{"formula": "CaZnAsI", "sg": "P-3m1, No. 164", "xc": "r2SCAN, averaged at 300 K", "average hole effective mass [m₀]": 0.73}
{"formula": "NaLaS2", "sg": "R-3m, No. 166", "xc": "HSE06", "theoretical bandgap [eV]": 3.4}